DFT results

Rb2NiTe2 (Immm), +4.5% shear strain between [100] and [010]
functional: GGA-PBE
lowest Γ-point phonon frequency excluding acoustic modes (imaginary reported as negative): 37.28 1/cm

Al3P2As (P3m1), -1.5% uniaxial strain along [0001]
functional: GGA-PBEsol
lowest Γ-point phonon frequency excluding acoustic modes (imaginary reported as negative): 72.83 1/cm

InAlPSb (Pmm2), +2.4% uniaxial strain along [001], other dimensions held
functional: PET-OMat-S (machine-learned potential)
lowest Γ-point phonon frequency excluding acoustic modes (imaginary reported as negative): 67.26 1/cm

Ge5Si3 (P3m1)
functional: GFN1-xTB (tight binding)
lowest Γ-point phonon frequency excluding acoustic modes (imaginary reported as negative): 45.44 1/cm

fluorite-type cobalt disilicide, +1% biaxial strain in the (001) plane
functional: PW91
lowest Γ-point phonon frequency excluding acoustic modes (imaginary reported as negative): 315.3 1/cm

Zn2STe (P3m1)
functional: GGA-PBEsol
lowest Γ-point phonon frequency excluding acoustic modes (imaginary reported as negative): 47.47 1/cm

La2ScAlO6 (P4/mmm)
functional: r2SCAN meta-GGA
remark: doubtful: two programs disagree under PBEsol
lowest Γ-point phonon frequency excluding acoustic modes (imaginary reported as negative): -90.13 1/cm

Al4SbAs3 (P-43m), -0.75% biaxial strain in the (001) plane
functional: MACE-MPA-0+D3(BJ) (machine-learned potential)
lowest Γ-point phonon frequency excluding acoustic modes (imaginary reported as negative): 82.93 1/cm

BaSrHfTiO6 (F-43m), -0.75% biaxial strain in the (001) plane
functional: GGA-PBEsol
lowest Γ-point phonon frequency excluding acoustic modes (imaginary reported as negative): -90.46 1/cm
⟨ε∞⟩: 5.378
n_avg (long-wavelength limit, mean over directions): 2.319
Δn (ne − no): -0.008

FeSi-type OsSi (P213), +2% biaxial strain in the (111) plane, other dimensions held
functional: MACE-MPA-0 (machine-learned potential)
lowest Γ-point phonon frequency excluding acoustic modes (imaginary reported as negative): 112.3 1/cm

VNiSi (F-43m)
functional: GGA-PBEsol
lowest Γ-point phonon frequency excluding acoustic modes (imaginary reported as negative): 281.3 1/cm

CsCl-type ScAl, -1.5% biaxial strain in the (001) plane
functional: GGA-PBEsol
lowest Γ-point phonon frequency excluding acoustic modes (imaginary reported as negative): 292.2 1/cm

LiAgBi2O6 (R32)
functional: MACE-MPA-0 (machine-learned potential)
lowest Γ-point phonon frequency excluding acoustic modes (imaginary reported as negative): -102.7 1/cm

CaF2 (Fm-3m)
functional: DFT-LDA
lowest Γ-point phonon frequency excluding acoustic modes (imaginary reported as negative): 282.8 1/cm
⟨ε∞⟩: 2.359
n_avg (long-wavelength limit, mean over directions): 1.536
Δn (ne − no): 0.000
measured: electronic permittivity 2.05, refractive index 1.42 (approximate, infrared); CaF2 (Fm-3m): size of the birefringence 0.0025 (evaporated film, from columnar microstructure, optic axis normal to film)

Pb2SeTe (R-3m), at 2 GPa
functional: PET-MAD-S 1.6 (machine-learned potential)
lowest Γ-point phonon frequency excluding acoustic modes (imaginary reported as negative): 53.35 1/cm

Ag2GaVTe4 (I-4)
functional: PET-OMat-S (machine-learned potential)
lowest Γ-point phonon frequency excluding acoustic modes (imaginary reported as negative): 31.37 1/cm